Simulation summary

Q: What does HSE06 give for Pt2Br3F5 [P21]?
A: The calculated minimum direct band gap is 2.38 eV and the calculated energy gap including spin-orbit interaction is 2.33 eV.

Q: What does r2SCAN+rVV10 give for CaPt(CN)4 [I4/m]?
A: The calculated minimum direct band gap is 3.89 eV.

Task: estimate the HSE06 result for MgInI3 [Pnma].
Answer: calculated minimum direct band gap 3.24 eV and calculated energy gap including spin-orbit interaction 2.52 eV

Q: What does r2SCAN give for Na2SrGeSb2(PO4)6 [C2/m]?
A: The calculated minimum direct band gap is 4.03 eV.

Q: What does HSE06 give for HfGeO4 [I41/a]?
A: The calculated minimum direct band gap is 6.31 eV and the calculated energy gap including spin-orbit interaction is 6.16 eV.

Task: estimate the HSE06 result for PbBO3 [R-3].
Answer: calculated minimum direct band gap 3.31 eV and calculated energy gap including spin-orbit interaction 2.54 eV

Q: What does HSE06 give for AgTa3V2O13 [Cm]?
A: The calculated minimum direct band gap is 3.67 eV.

Task: estimate the HSE06 result for Cs2NaTa2As4O12Cl [Fd-3].
Answer: calculated minimum direct band gap 4.35 eV and calculated energy gap including spin-orbit interaction 4.29 eV